Computed values

- cubic SrTiO3 (Pm-3m) with Sb on 12.5% of the Ti sites (2.1×10²¹ cm⁻³), periodic array of neutral dopants, at the undoped r2SCAN lattice, no spin-orbit coupling: r2SCAN (remark: not checked against measurements; forms that distort the whole host were lower) shift on doping of the lowest level into which the conduction band edge splits 0.190 eV, spectral weight of the lowest level into which the conduction band edge splits 72 %, shift on doping of the second-lowest level into which the conduction band edge splits 0.533 eV, spectral weight of the second-lowest level into which the conduction band edge splits 19 %
- InSb:N (F-43m, N_N = 4.5×10²⁰ cm⁻³, 3.12% of Sb sites), periodically arranged neutral impurities, cell dimensions from r2SCAN+rVV10 for the undoped crystal, no spin-orbit interaction: HSE06 on r²SCAN geometries (remark: not checked against measurements; the doped cell's gap is inverted; the doped cell is a semimetal) shift on doping of the lowest level into which the conduction band edge splits -0.548 eV, spectral weight of the lowest level into which the conduction band edge splits 64 %, shift on doping of the second-lowest level into which the conduction band edge splits 0.528 eV, spectral weight of the second-lowest level into which the conduction band edge splits 25 %